{"formula": "SrGaTaO5 (010)", "sg": "C2/c, #15", "case": "9.2 Å thick", "xc": "SCAN+rVV10", "electron affinity χ [eV]": 4.2}
{"formula": "Ba2CaTeO6", "case": "(110)-cut slab, ~12 Å thick, outermost O replaced by Se", "xc": "r2SCAN meta-GGA", "electron affinity χ [eV]": 3.8}
{"formula": "ScBiSb2Se6", "sg": "Cm, #8", "case": "atomically thin sheet, thickness 1 layer", "xc": "SG4", "remark": "doubtful", "electron affinity χ [eV]": 4.4}
{"formula": "YF3 (0001)", "sg": "P-3c1, #165", "case": "10.4 Å thick", "xc": "DFT (PBEsol)", "electron affinity χ [eV]": 1.4}
{"formula": "Ca2ZrO4 (100)", "sg": "Pbam, #55", "case": "8.5 Å thick", "xc": "HISS", "electron affinity χ [eV]": 3.0}
{"formula": "Sn3Pt2S10", "sg": "C2/m", "case": "sheet, 1 layer", "xc": "r2SCAN+rVV10", "electron affinity χ [eV]": 4.7}
{"formula": "CuCd2InSe4", "sg": "Cm", "case": "(010) surface, 8.4 Å film", "xc": "HISS", "electron affinity χ [eV]": 4.0}
{"formula": "Li3NbO4", "sg": "Pmn21", "case": "(010) surface, 11.2 Å film", "xc": "DFT (PBEsol)", "electron affinity χ [eV]": 1.2}
{"formula": "Ca2SF2", "case": "(11-20)-cut slab, roughly 10 angstroms thick, using the ordered phase's crystallographic axes, outermost calcium atoms replaced by zinc", "xc": "r2SCAN meta-GGA", "electron affinity χ [eV]": 3.7}
{"formula": "CsKZn2As2", "sg": "P-3m1", "case": "(11-20) surface, 8.4 Å film", "xc": "DFT (PBEsol)", "electron affinity χ [eV]": 2.4}
{"formula": "KAl2NbO6 (001)", "sg": "C2/c, #15", "case": "11.3 Å thick", "xc": "DFT-LDA", "electron affinity χ [eV]": 3.8}
{"formula": "Ga2Al3As5 (010)", "sg": "Cm, #8", "case": "8.0 Å thick", "xc": "r2SCAN meta-GGA", "electron affinity χ [eV]": 4.0}
{"formula": "InAsF6", "sg": "R-3", "case": "(11-20) surface, 7.6 Å film", "xc": "DFT (PBEsol)", "electron affinity χ [eV]": 4.2}
{"formula": "MgZn2S2Te", "sg": "Imm2", "case": "(100) surface, 10.0 Å film", "xc": "DFT-LDA", "electron affinity χ [eV]": 3.7}
{"formula": "In5GaTeSe5", "case": "neutral Te on the Se site (site 2 of 5) in a sheet, 36 atoms per supercell", "xc": "DFT-LDA", "electron affinity χ [eV]": 4.5}
{"formula": "Na3BiO4", "sg": "P2/c", "case": "(010) surface, 13.4 Å film", "xc": "HSE06@PBE", "electron affinity χ [eV]": 3.6}
{"formula": "MgCd2Zn2Se5 (11-20)", "sg": "R3m, #160", "case": "8.3 Å thick", "xc": "BLYP", "electron affinity χ [eV]": 3.7}
{"formula": "BaIrSbO6 (11-20)", "sg": "P312, #149", "case": "5.3 Å thick", "xc": "r2SCAN meta-GGA", "electron affinity χ [eV]": 4.4}
{"formula": "ZrSnS4", "sg": "P21", "case": "(100) surface, 6.2 Å film", "xc": "r2SCAN meta-GGA", "electron affinity χ [eV]": 5.1}
{"formula": "Mg2Sn2GeO8 (100)", "sg": "C2/m, #12", "case": "15.0 Å thick", "xc": "DFT (PBEsol)", "electron affinity χ [eV]": 4.0}
{"formula": "Ba2AuN (11-20)", "sg": "R3m, #160", "case": "4.0 Å thick", "xc": "DFT (PBEsol)", "electron affinity χ [eV]": 1.8}
{"formula": "CdHg2S3 (100)", "sg": "Imm2, #44", "case": "12.4 Å thick", "xc": "DFT (PBEsol)", "electron affinity χ [eV]": 5.0}
{"formula": "SnGe", "sg": "Pmma", "case": "(001) surface, 12.3 Å film, hydrogen-capped", "xc": "DFT-LDA", "electron affinity χ [eV]": 4.4}
{"formula": "BiF3", "sg": "Cmcm", "case": "(110) surface, 13.7 Å film", "xc": "HISS+SOC", "electron affinity χ [eV]": 2.9}